In<sub>2</sub>BaSb<sub>4</sub> [Pnma, No. 62] / r²SCAN / ε<sub>inf</sub> 19.75 / frequency of the lowest Γ-point optical mode 18 cm⁻¹ / highest zone-centre vibrational frequency including the LO shift 180 cm⁻¹ / largest principal static dielectric constant 51.0
ScLu<sub>3</sub>O<sub>6</sub> [R-3, No. 148] / r²SCAN / volume 13.4 Å³ per atom
NbRuSi [Ima2] / r²SCAN / volume 14.6 Å³ per atom
NiMnP [Pnma, No. 62] / r²SCAN / highest magnetic moment on any atom 3.44 μ_B / J<sub>s</sub> 0.00 T / magnitude of the spin polarization at the Fermi level 0.00 % / energy change from FM to the most stable non-FM ordering -63 meV per magnetic atom
D019 Rh<sub>3</sub>Mo [P6<sub>3</sub>/mmc, No. 194] / r²SCAN / D<sub>calc</sub> 12.00 g/cc / E<sub>hull</sub> (compound itself excluded from the hull) -45 meV/atom / E<sub>coh</sub> 5.75 eV per atom / density of states at the Fermi level 0.84 per eV per atom
Cd<sub>3</sub>Li<sub>8</sub> [R-3m, No. 166] / r²SCAN / D<sub>calc</sub> 3.24 g/cc / E<sub>hull</sub> (compound itself excluded from the hull) 1 meV/atom / E<sub>coh</sub> 1.62 eV per atom / density of states at the Fermi level 0.41 per eV per atom
ZnBa<sub>2</sub>N<sub>2</sub> [I4/mmm, No. 139] / PBEsol, on the structure from B3LYP / PBEsol high-frequency dielectric constant 7.07
ordered Mg<sub>0.5</sub>Hg<sub>0.5</sub>S [I-42d, No. 122] / HSEsol (remark: without LO-TO splitting) / highest phonon wavenumber at q = 0 (without LO–TO splitting) 360 cm⁻¹
Tl<sub>3</sub>HgEr<sub>5</sub> [P6<sub>3</sub>/mcm, No. 193] / r²SCAN (remark: 4f moments left out) / net magnetic moment μ 0.00 μB per atom
LiInO2 [I41/amd] / HSE06 / net magnetic moment μ 0.00 μB per atom
MoTaN [P4/nmm, No. 129] / r²SCAN, from the optical spectrum / conduction-electron plasma energy 5.53 eV
SrSHI [Pnma, No. 62] / HSE06+D3 / calculated minimum direct band gap 4.07 eV / D<sub>calc</sub> 4.14 g/cc / E<sub>hull</sub> (compound itself excluded from the hull) 18 meV/atom